Calculated properties

4H-SiC [P63mc], P on Si's site next to vanadium (V, which isn't a vacancy) on Si's site, 4H polytype, charge +1, spin 1/2, on the quasi-cubic site of Si and the quasi-cubic site of Si, about C1 symmetry by r²SCAN on HSE06 geometries -> N↑ − N↓ summed over all C atoms -0.05 electrons, N↑ − N↓ summed over all P atoms 0.01 electrons, N↑ − N↓ summed over all Si atoms 0.07 electrons, N↑ − N↓ summed over all V atoms 0.97 electrons
reaction Ti(N(CH3)2)3(Cp)* → Ti(N(CH3)2)3* + (Cp)* on Si-terminated C54-TiSi2(111) precovered with 8.8 Si per nm², 1.82 nm² cell by rev-vdW-DF2 (remark: this method missed its lab check on clean surfaces' barriers; the search may have missed a lower arrangement of the layer) -> activation barrier relative to the adsorbed reactant 1.34 eV, energy of the activated complex relative to the reactant in the gas phase -0.14 eV, ΔEa,app (covered − clean), with gas-phase reference states -0.07 eV
dissociation of adsorbed SiH3CH3 into adsorbed CH3 and SiH3 on Co/Si-terminated CoSi(100) with 0.6 1,4-diisopropyl-1,4-diazabutadiene (iPr-dad) per nm² already adsorbed, 1.56 nm² cell, iPr-dad: 1,4-diisopropyl-1,4-diazabutadiene by harmonic transition-state theory on RPBE//rev-vdW-DF2 (remark: an adsorbed state may be short-lived; it may split as it lands; the barrier may be too high, as the path starts above the reactants' lowest state) -> base-10 logarithm of the forward reaction rate constant in s⁻¹ at 200 °C -1.3, base-10 logarithm of the forward reaction rate constant in s⁻¹ at 300 °C 1.0, base-10 logarithm of the forward reaction rate constant in s⁻¹ at 400 °C 2.7
amorphous In2O3, In atom (bonded to 5 O; 3.35 Å from the defect) at interstitial H (charge -1; as H on metal; nearest metals In at 1.9 Å, In at 2.0 Å, In at 2.8 Å, In at 3.3 Å and In at 3.6 Å) by r²SCAN (remark: such values missed their lab check, which had only other elements; a learned potential made the glass; usually not the lowest form at this charge) -> QCC C_Q for In-115 -254 MHz, quadrupole asymmetry parameter η 0.56
anatase titanium dioxide [I41/amd, No. 141], H interstitial neighboring Y at the Ti position, charge 0, C1 but nearly Cs symmetry, atom: the defect's H, with 1 O as neighbours by r²SCAN -> d(H···O) to the closest acceptor that O–H points towards 2.07 angstrom, O···O distance to the nearest acceptor that the O–H bond points toward 2.58 angstrom, θ(O-H...O) to the closest acceptor in front of the O-H bond 111 °
ordered AlSb0.5As0.5 [P-4m2, No. 115], F at the As position, an ordered alloy by DD-RSH-CAM (remark: a further charge may be stable) -> highest stable charge q 2 e, lowest charge state that is stable 0.00 e
gaseous InH2(SiMe3), name: dihydrido(trimethylsilyl)indium by binary-encounter-Bethe (BEB) theory on G0W0 levels//ωB97X-D3(BJ) (remark: not checked against measurements) -> total cross section for ionization by electron impact at 10 eV 0.290 Å², total cross section for ionization by electron impact at 12 eV 1.29 Å², total cross section for ionization by electron impact at 15 eV 3.43 Å², total cross section for ionization by electron impact at 20 eV 7.95 Å², total cross section for ionization by electron impact at 30 eV 13.8 Å², total cross section for ionization by electron impact at 50 eV 18.2 Å²
tetragonal P42/nmc ZrO2 with Ga substituting 6.25% of the cation sites and charge-compensating vacancies on 1.56% of the O sites, clamped to the polar phase's (001) plane at +1% biaxial strain, in its own lowest orientation, one quasi-random Zr30Ga2O63 cell by HSE06 on r²SCAN+rVV10 geometries (remark: not checked against measurements) -> ΔE_HOMO relative to the polar Pca2_1 film, aligned at the anions -0.14 eV, CBO with respect to the polar Pca21 film, aligned at the anions 0.12 eV
protonolysis reaction SnCl4(g) + HBr(g) → SnBrCl3(g) + HCl(g) by transition-state theory with Eckart tunneling on ωB97M-V//ωB97X-D3(BJ) (remark: this method missed its lab check on rates) -> log10 of the high-pressure-limit rate constant (cm³ molecule⁻¹ s⁻¹) at 100 °C -23.5, log10 of the high-pressure-limit rate constant (cm³ molecule⁻¹ s⁻¹) at 200 °C -21.2, log10 of the high-pressure-limit rate constant (cm³ molecule⁻¹ s⁻¹) at 300 °C -19.7, log10 of the high-pressure-limit rate constant (cm³ molecule⁻¹ s⁻¹) at 400 °C -18.6
niobium diboride [P6/mmm, No. 191], Sc diffusing by the vacancy mechanism, on Nb's site, paired with a vacancy of Nb by r²SCAN -> Bader charge on Sc at the saddle point 1.55 e, transition-state scandium magnetic moment 0 μ_B, transition-state relaxation volume 3.8 Å³, shortest Sc-B interatomic distance at the saddle point 2.42 angstrom, shortest Sc-Nb interatomic distance at the saddle point 3.08 angstrom
pristine rutile GeO2(110), reaction Ge(acac)2* + Hacac(g) → Ge(acac)3* + H* (on O) at a top Ge atom (originally bonded to 5 O), 1.43 nm² cell by rev-vdW-DF2//r²SCAN+rVV10 (remark: not checked against measurements; a state may be metastable; crowded by its periodic images; sensitive to the slab's thickness) -> ΔE of ligand uptake -1.19 eV
P42/nmc-phase HfO2 with 12.5% Y and 6.25% Ti cation substitution, compensated by vacancies on 3.12% of the O sites, stress-free, one quasi-random Hf26Y4Ti2O62 cell by LDA (remark: the same calculation in r2SCAN+rVV10 missed its lab check; the polar phase is strongly distorted; the tetragonal cell is distorted, and is tetragonal only on average) -> energy relative to the polar o-phase (Pca2_1) -26.2 meV per formula unit
hafnon (hafnium silicate), Ti at the Hf position neighboring P at the Si position, charge -3, spin 1, about C1 symmetry, nucleus: Si with 4 O at 1.60 to 1.63 Å, 3.49 Å from the atom with the most spin by DD-PBE0 on HSE06 geometries (remark: the isotropic part lacks core polarization) -> ²⁹Si isotropic hyperfine coupling constant -4.50 MHz, A_dip(²⁹Si) (A∥ = A_iso + 2A_dip) -0.41 MHz
a-In–Ga–Zn–O with cation ratio In:Ga:Zn = 1:3:6, Ga atom (bonded to 4 O at 1.82 to 1.89 Å) (the lower in coupling of 2 such), defect-free, quenched sample 7 by LAK on r²SCAN geometries (remark: such values missed their lab check; a learned potential made the glass) -> ⁷¹Ga quadrupole coupling C_Q (eQV_zz/h) 13.2 MHz
bare Cu(100) substrate, ordered monolayer of the alcohol C8H18O (R-OH → RO* + ½ H2, R = octyl), 4.51 molecules per nm², 2 per cell by optB88-vdW on rev-vdW-DF2 geometries (remark: this kind of calculation missed its lab check; such changes were mostly too negative; noisy by about 0.05 eV) -> work function change upon coating -1.48 eV
antipolar orthorhombic (Pbca) HfO2 with Y on 3.12% of the cation sites and P on 3.12% of the cation sites, stress-free, one quasi-random Hf30YPO64 cell by r²SCAN+rVV10 -> mean atomic charge of Y from Bader analysis 2.25 e, mean atomic charge of Hf from Bader analysis 2.73 e, mean atomic charge of P from Bader analysis 3.82 e, mean atomic charge of O from Bader analysis -1.37 e